In experiments on SZn (phase not stated), the ionisation energy is 7.6 eV. At the PBEsol+D3(BJ) level, the (10$\bar{1}$0) surface plane of wurtzite SZn (P6$_{3}$mc, #186) (d$_{slab}$ = 10.0 Å) shows an ionization potential of 6.0 eV.